First-principles data

| crystal | space group | theory | K RMS displacement per axis at 298 K [angstrom] | Sm RMS displacement per axis at 298 K [angstrom] | S RMS displacement per axis at 298 K [angstrom] |
|---|---|---|---|---|---|
| KSmS2 | R-3m | r2SCAN+rVV10 | 0.120 | 0.087 | 0.092 |